DFT results

Compound; Space group; Functional; Remark; ΔE_mix vs. C2/c YTaO4 and C2/c LaTaO4 [meV per atom]
monoclinic LaYTa2O8 (lanthanum yttrium tantalum oxide); C2; MS2; doubtful: it includes the strain energy of another functional's geometry; 12.06